Simulation summary

Calculations on the (110) surface plane of I3 In1 Sn1 (C2/m, no. 12) (8.6 Å film) with r²SCAN yield an ionization potential of 5.70 eV. Calculations on a (100) thin film of ordered Cd$_{0.6}$Zn$_{0.4}$S (about 8 Å thick ({110} on the underlying cubic axes)) with HSE yield an ionization potential of 6.66 eV.